Q: What does r2SCAN+SOC give for tetragonal PbSnTe2 [P4/mmm]?
A: The ΔH_f is -0.34 eV atom⁻¹.

Q: What does DFT (PBE) give for rhombohedral Ru2FeNiSi8 [R3m]?
A: The volume per atom is 14.1 Å³ per atom.